Simulation summary

PBE0-D3(BJ) run on gaseous [PbH2]2 finished: shortest Pb-H distance (centre to ligand) = 1.845 Å, longest Pb-H distance (centre to ligand) = 2.029 Å, intrinsic atomic orbital charge on the central Pb = 0.32 e, Bader charge on the central Pb = 0.75 e, distance between the two central atoms = 3.254 Å